Calculated properties

Crystal  Case  Theory  Remark  Result
vacancy on the Ga site near the interface of HfO$_2$ and GaAs (110)  d = 1.1 Å from interface 2 on the GaAs side, lower GaAs (110) face contacting HfO$_2$, 3×As + 1×O coordination  r²SCAN  one site in one model; a metastable level in HSE06; includes a wider rearrangement of the stack; not converged with the cell's size; the same calculation in HSE06 missed its lab check  ε(-2/-3) − E$_{VBM}$, GaAs 0.16 eV
V_As with 2 F added near the interface of Al$_2$O$_3$ on As-terminated GaAs(001)  distance from interface 1 0.7 Å, within GaAs, upper (001) face ending in As and adjoining Al$_2$O$_3$  TASK  one site in one model; a metastable level in HSE06; the same calculation in HSE06 missed its lab check  ε(0/-1) − E$_{VBM}$, GaAs 0.53 eV